DFT results

According to r2SCAN meta-GGA, Hg3MgS4 (Amm2, no. 38) ([001], [010] shear strain component = +2.4%) has a theoretical direct gap E_g,dir of 0.507 eV.
According to HSE06 hybrid DFT, LuOF (R-3m, no. 166) has a theoretical direct gap E_g,dir of 7.059 eV.